DFT results

[PBEsol] hexagonal Ni₂Ge (space group P6₃/mmc), +1% uniaxial strain along [0001]: average transverse strain = -0.214 %
[PBEsol] rhombohedral InBNSb (space group R3m), +0.75% uniaxial strain along [11-20]: average transverse strain = -0.179 %
[PBE] NiCu2Zn (space group P4/mmm), -0.8% uniaxial strain along [110]: average transverse strain = 0.236 %
[PBEsol] trigonal InGa₂As₂Sb (space group P3m1), -1.2% uniaxial strain along [1-100]: average transverse strain = 0.304 %